DFT results

compound & symmetry & functional & result \\
\hline
monoclinic Zn$_{2}$BiLi$_{3}$O$_{6}$ & C2/m, #12 & PBEsol, with HSE06's band energies & electron momentum scattering time 25 fs; electron mobility along the highest-mobility axis (full matrix elements) 91 cm² V⁻¹ s⁻¹; DOS effective mass m*$_{d}$ of electrons with HSE06 band energies 0.49 m₀; electron mobility weighted by the density-of-states effective mass to the power 3/2 29 cm² V⁻¹ s⁻¹; relative contribution of acoustic phonons to the resistivity for conduction electrons, to the nearest 5 per cent 0.0 % \\
tetragonal ZnLiRbO$_{2}$ & I$\bar{4}$m2, #119 & PBEsol, with HSE06's band energies & electron momentum scattering time 11 fs; electron mobility along the highest-mobility axis (full matrix elements) 54 cm² V⁻¹ s⁻¹; DOS effective mass m*$_{d}$ of electrons with HSE06 band energies 0.35 m₀; electron mobility weighted by the density-of-states effective mass to the power 3/2 11 cm² V⁻¹ s⁻¹; c-axis electron mobility (tetragonal, trigonal or hexagonal) 51 cm² V⁻¹ s⁻¹; μ$_{e}$ ⊥ c (tetragonal, trigonal or hexagonal) 54 cm² V⁻¹ s⁻¹ \\